First-principles data

Ru(0001) (clean surface), (1,3-cyclohexadiene)(p-cymene)ruthenium adsorbed on a full inhibitor layer of bis(dimethylamino)dimethylsilane (bound by SiMe2(NMe2)2 → SiC6H17N2* + ½ H2; 1.9 per nm²), surface cell area 1.57 nm² / transition-state theory on rev-vdW-DF2//r2SCAN+rVV10 (remark: not checked against measurements; with estimated vibrations) / log10 of the molecular desorption rate constant in s⁻¹ at 150 °C: 12.7
Cl-terminated Si(001)-(2×1) under −1.5% biaxial strain, reaction GeH4(g) + Cl* → H* + GeH3Cl(g) (exchange with a surface group; the two bonds swap partners) at a surface Si atom, 2.29 nm² supercell / transition-state theory on RPBE//r2SCAN+rVV10 (remark: not checked against measurements) / log10 of the number of barrier crossings per second per free site from the gas at 1 Torr, 400 °C: -14.4 / log10 of the number of barrier crossings per second per free site from the gas at 1 Torr, 600 °C: -10.3 / log10 of the number of barrier crossings per second per free site from the gas at 1 Torr, 800 °C: -7.7 / log10 of the number of barrier crossings per second per free site from the gas at 1 Torr, 1000 °C: -5.9
atomic N adsorbed on hydroxylated monoclinic HfO2(-111), with 2.3 terminal OH and 2.3 bridging OH per nm², coverage 0.76 per nm² / r2SCAN+rVV10 (remark: a bond of the surface opens) / surface deformation energy: 3.45 eV / adsorbate-surface interaction energy E_int at the adsorbed geometry: -5.11 eV / nonlocal correlation contribution to the adsorption energy (dispersion): -0.10 eV / change in zero-point vibrational energy on adsorption: 0.11 eV / highest adsorbate harmonic frequency: 1177 cm-1
low-density a-InGaZnO₄ (ρ = 4.75 g/cm³), O atom (bonded to 4 Zn; 3.71 Å from the defect) at an O vacancy holding two H (charge +2; as one H on metal and a hydroxyl; the missing O was bonded to 1 In and 3 Zn; nearest metals Zn at 1.9 Å, In at 1.9 Å, Zn at 2.0 Å, Zn at 3.1 Å and Zn at 3.2 Å) / r²SCAN (remark: not checked against measurements; a learned potential made the glass; without the cell's charged background, about 0.2 eV higher per unit of positive charge; with the core hole its sign may differ) / O 1s binding energy shift without final-state effects, relative to the O average in the defect-free film: 0.33 eV / O 1s BE shift (initial state only, same atom, defective minus pristine): 0.31 eV
atomic N adsorbed on fluorinated bixbyite Y2O3(111), with 3.1 bridging F per nm², at an adsorbate coverage of 0.52 per square nanometre / RPBE-D3//r2SCAN+rVV10 (remark: not checked against measurements; a bond of the surface opens) / adsorption energy (negative if bound): -1.90 eV / binding energy relative to ½ N₂ (negative = more stable than ½ N₂): 3.16 eV
gaseous Ir(EtCp)2, name: bis(ethylcyclopentadienyl)iridium / binary-encounter-Bethe (BEB) theory on Hartree-Fock orbitals with an ωB97M-V threshold (remark: not checked against measurements; Hartree-Fock's electronic state may differ from DFT's) / Maxwellian electron-impact ionization rate coefficient at Te = 2 eV: 3.4e-15 m³/s / Maxwellian electron-impact ionization rate coefficient at Te = 3 eV: 1.5e-14 m³/s / Maxwellian electron-impact ionization rate coefficient at Te = 5 eV: 6.7e-14 m³/s / Maxwellian electron-impact ionization rate coefficient at Te = 10 eV: 2.9e-13 m³/s
a-SiO₂ with an OH site density of 4.1 sites/nm², reaction O-H* + RuO4 → O-RuO3(OH)* at a full inhibitor layer of octylphosphonic acid (bound by OctPO3H2 + OH* → PC8H18O3* + H2O; 4.1 per nm²), less one molecule per cell,, surface cell area 1.45 nm² / rev-vdW-DF2//r2SCAN+rVV10 (remark: not checked against measurements; an unconfirmed saddle; one patch of a glass that a learned potential made; the reference layer relaxed to a lower form; the slab has a lower form) / TS energy relative to separated reactants: 1.07 eV / activation energy Ea referenced to the adsorbed state: 1.54 eV / ETS(inhibited) − ETS(uninhibited), each at its best site: 0.36 eV
HfBr₄ adsorbed at the a-Si₃N₄ surface with 4.3 nm⁻² NH₂ and 4.3 nm⁻² NH, coverage 0.86 per nm², reacted: split into HfBr3 (on N) and Br (on Si), 1 Br-Hf bond opened / ωB97M-V//r2SCAN+rVV10 (remark: not checked against measurements; one small patch, and a learned potential made the glass; the surface is metastable, as it has a lower form; other products may be lower) / E_ads for reactive adsorption from the gas phase (negative if exothermic): -2.41 eV
a regular Si-Si bond near the interface of SiO2 on Si(001) (model 2), 1.9 Å into the Si from interface 1, total charge 0, reaction: Si-Si + H2 → Si-H + H-Si / HISS (remark: one path at one site in one model; not checked against measurements) / relative energy of the initial state (zero: separated neutral site and H₂ gas molecule): 0.11 eV / apparent reaction barrier measured from the isolated neutral site and gaseous H₂: 2.18 eV / final-state energy relative to the isolated neutral site and gas-phase H₂: -0.12 eV
a-InGaO (In:Ga = 1:2), O atom (bonded to 2 In and 2 Ga; 3.01 Å from the defect) at an O vacancy (charge +2; the missing O was bonded to 1 In and 2 Ga; nearest metals Ga at 1.8 Å, Ga at 2.2 Å, In at 2.7 Å, Ga at 3.5 Å and Ga at 3.5 Å) / r²SCAN (remark: not checked against measurements; a learned potential made the glass; includes a lasting rearrangement of the glass; without the cell's charged background, about 0.2 eV higher per unit of positive charge; with the core hole its sign may differ) / O 1s binding energy shift without final-state effects, relative to the O average in the defect-free film: 0.37 eV / O 1s BE shift (initial state only, same atom, defective minus pristine): 0.01 eV
B segregated at the Σ5 (310)[001] symmetric tilt grain boundary in bcc W, one segregated atom for every 0.79 nm² of boundary / RPBE (remark: only its sign in r2SCAN was checked against measurements) / Δ(2γ_int) per solute atom in the Rice-Wang model, solute at its most stable site on either fracture surface (negative = embrittling): 0.44 eV
molybdenum (space group Im3̄m), Pᵢ / GGA-PBEsol (remark: not checked against measurements; may not be converged with the cell's size) / relative formation energy of P (most stable site = 0): 3.99 eV